{"formula": "cubic magnesium oxide (MgO)", "sg": "Fm-3m", "case": "oxygen recoil atom, PKA bonded to 6 Mg, 184-atom supercell, T = 0 K, recoil about 3° off [211] and 33° from the direction to a bonded neighbor, impact parameter 1.1 Å with the Mg atom 1.8 Å ahead", "xc": "r²SCAN molecular dynamics", "maximum PKA displacement at a recoil energy of 42.8 eV [Å]": 2.94, "maximum PKA displacement at a recoil energy of 51.4 eV [Å]": 3.86, "maximum PKA displacement at a recoil energy of 61.6 eV [Å]": 3.77}
{"formula": "wet-etch step in which aqueous HF cleaves the Si-H bond of SiGe (modeled as the cluster Si(GeH3)(OH)2-H)", "case": "associative pathway, 3 additional explicit waters, etchant concentration 1 mol/L", "xc": "ωB97M-V/SMD//B3LYP-D4", "remark": "this method missed its lab check; the change with temperature is unreliable", "activation free energy at 80 °C (largest rise from the reactants or any earlier minimum) [kJ/mol]": 79.0, "decadic logarithm of the Eyring–Polanyi rate per bond in s⁻¹ at 80 °C with etchant at 1 mol dm⁻³": 1.2}
{"formula": "low-density non-crystalline InGaZnO4 (mass density 4.75 g/cm³)", "case": "Ga atom (neighbours O at 1.80, 1.85, 1.91 and 1.92 Å; nearest metal Zn at 2.81 Å; 4.33 Å from the defect) at an O vacancy (charge +1; the missing O was bonded to 3 In; nearest metals In at 2.0 Å, In at 2.3 Å, In at 2.4 Å, Ga at 3.3 Å and Ga at 3.7 Å)", "xc": "LAK on r²SCAN geometries", "remark": "a learned potential made the glass; this form is never the stable one in HSE06", "atomic s spin population ρs in the PAW sphere [electrons]": 0.005, "p-projected spin density integrated over the atomic PAW sphere [electrons]": 0.008, "d-orbital spin population in the atom's PAW sphere [electrons]": 0.002}
{"formula": "amorphous oxide of Ga and Zn in the atomic ratio 2:1", "case": "Ga atom (neighbours O at 1.87, 1.87 and 1.87 Å; nearest metal Ga at 2.75 Å; 4.92 Å from the defect) with the most spin in its sphere at an O vacancy (charge +1; the missing O was bonded to 3 Ga; nearest metals Ga at 1.5 Å, Ga at 2.2 Å, Ga at 2.6 Å, Zn at 3.3 Å and Ga at 3.3 Å)", "xc": "HSE06 on r²SCAN geometries", "remark": "not checked against measurements; a learned potential made the glass; this method's Ga and In couplings were 30 to 70% too small in two measured radicals; the isotropic part lacks core polarization; this form is never the stable one in HSE06", "isotropic hyperfine parameter for ⁶⁹Ga [MHz]": 1570, "principal value of A(⁶⁹Ga) with the smallest magnitude [MHz]": 1505, "⁶⁹Ga hyperfine coupling Ayy (intermediate-magnitude principal value) [MHz]": 1505, "⁶⁹Ga HFC tensor principal value of greatest magnitude [MHz]": 1700}
{"formula": "gaseous WCl5(PMe3)", "case": "name: pentachloro(trimethylphosphine)tungsten", "xc": "B2GP-PLYP-D3(BJ)//ωB97X-D3(BJ)", "remark": "not checked against measurements", "ionisation energy (vertical) [eV]": 7.66, "adiabatic ionization potential [eV]": 7.53, "vertical electron affinity EA_v [eV]": 2.69, "adiabatic electron affinity [eV]": 2.99, "VDE of the anion [eV]": 3.24}
{"formula": "methylated amorphous SiO2 with 2.8 Si-CH3/nm² and 1.4 OH/nm² (model of SiOCH)", "case": "reaction AcOH → OAc* + H* (by O-H scission, opening one of the surface's Si-O bonds; AcOH = acetic acid), in-plane cell area 1.45 nm², pressure of the gas 10 Pa", "xc": "transition-state theory on r²SCAN+rVV10", "remark": "this method missed its lab check on sticking probabilities; a lower, reacted state exists; one patch of a glass that a learned potential made; the slab may have a lower form; with estimated vibrations", "log10(A / s⁻¹) for the reaction from the adsorbed state at 250 °C": 11.6, "common logarithm of the forward reaction rate coefficient (per second, from the adsorbed state) at 250 °C": -2.5}
{"formula": "clean NiAl(110) surface", "case": "surface Al atom (bonded to 6 Ni and 4 Al, and to C of the adsorbate; level with the adsorbate-free surface's top heavy atom; one of 2 alike) beside reacted CF2 (split into CF (on Al and Ni) and F (on Al)), coverage 1.08 × 10¹⁴ cm⁻²", "xc": "RPBE ΔSCF on r²SCAN+rVV10 geometries", "remark": "its lab check passed, but had no case like this; its calibration, in a metal, may not carry over; other products may be lower", "Al 2p3/2 XPS peak position on a Fermi-referenced binding-energy scale calibrated with one measured line [eV]": 72.53}
{"formula": "HCOO/Mo(111)", "xc": "optB88-vdW//rev-vdW-DF2", "remark": "the same calculation in rev-vdW-DF2 missed its lab check", "ΔE_form with H2O, CH4 and H2 gases as the energy reference [eV]": -0.41}
{"formula": "an isolated pair of neutral Rh and Ag atoms", "case": "lowest electronic state found, relative to the separate atoms", "xc": "scalar-relativistic MP2", "remark": "not checked against measurements", "potential energy of interaction with the atoms 0.4 Å apart [eV]": 5738.2, "potential energy of interaction with the atoms 0.5 Å apart [eV]": 3031.2, "potential energy of interaction with the atoms 0.6 Å apart [eV]": 1730.4, "potential energy of interaction with the atoms 0.7 Å apart [eV]": 993.9, "potential energy of interaction with the atoms 0.8 Å apart [eV]": 573.8, "potential energy of interaction with the atoms 0.9 Å apart [eV]": 344.1}
{"formula": "SiH3SiHSiH3(ads) on Si-terminated TiSi2(111), C54 phase", "xc": "optB88-vdW//rev-vdW-DF2", "remark": "the same calculation in rev-vdW-DF2 missed its lab check", "E_form using SiH4 gas and H2 gas as references [eV]": -0.70}
{"formula": "RuCp2 adsorbed on hydroxylated rutile SnO2(110), with 4.7 terminal OH and 4.7 bridging OH per nm²", "case": "molecular adsorbate, areal density 0.78 nm⁻²", "xc": "RPBE-D3//r²SCAN+rVV10", "remark": "not checked against measurements; the gap nearly closes, so it's sensitive to the cell and method; depends on the slab's thickness", "binding energy to the surface (negative if bound) [eV]": -0.66}
{"formula": "bare CoSi2(111), ending in a Si-Co-Si trilayer", "case": "S atom (in F3S; bonded to 3 F, and to Co of the surface) of reacted SF6 (split into F3S (on Co) and 3 × F (on Si)), coverage 0.91 per nm²", "xc": "r²SCAN on r²SCAN+rVV10 geometries", "remark": "other products may be lower", "ground-state partial charge on S from Bader analysis [e]": 2.04, "Bader charge on S in the core-hole state, including the charge of the hole [e]": 1.32, "Bader electron gain ΔN of the adsorbate in response to core ionization (overestimates the transferred charge)": 1.13}
{"formula": "amorphous indium gallium zinc oxide with an atomic ratio of In:Ga:Zn = 1:1:2", "case": "Zn atom (bonded to 5 O; to 4 O without the defect; 2.60 Å from the defect) at interstitial H (charge +1; as a hydroxyl; nearest metals Zn at 2.5 Å, Zn at 2.6 Å, In at 2.8 Å, Zn at 2.8 Å and Zn at 2.9 Å)", "xc": "r2SCAN", "remark": "not checked against measurements; a learned potential made the glass; without the cell's charged background, about 0.2 eV higher per unit of positive charge; with the core hole its sign may differ", "Zn 1s binding energy shift in the initial-state approximation, relative to the Zn mean in the pristine film [eV]": 0.54, "Zn 1s BE shift (initial state only, same atom, defective minus pristine) [eV]": 0.35}
{"formula": "Mo/TiN/Mo via interface, bcc (110) on both sides, with ≈10 Å of melt-quenched TiN", "case": "ground state among 3 small samples only, first-named layer at the bottom, close-packed rows parallel across the stack", "xc": "LDA + Landauer transport", "remark": "the same calculation in r2SCAN missed its lab check on sharp joins of pure metals; a learned potential made the glass; the film has reacted with the leads; its magnetic state is unsure", "area-specific resistance [fΩ m²]": 3.73, "mean probability of electron backscattering at the interface [%]": 81.9, "ballistic Landauer conductance per unit area [×10¹⁵ S/m²]": 0.2195}
{"formula": "SiH3OC(CF3)(CHC(CF3)(O)) on Cu(111)", "xc": "r²SCAN+rVV10//rev-vdW-DF2", "remark": "the same calculation in rev-vdW-DF2 missed its lab check", "ΔE_ads (negative for stable adsorption) [eV]": -1.49, "formation energy relative to H2O(g), CH4(g), SiH4(g), HF(g) and H2(g) [eV]": 8.81}
{"formula": "interstitial Ti in amorphous Ti42C17N41", "case": "inserted into the largest voids, then relaxed, average over sites", "xc": "PBEsol on r²SCAN geometries", "remark": "not checked against measurements; a learned potential made the glass", "solution energy relative to bulk Ti [eV]": -2.53}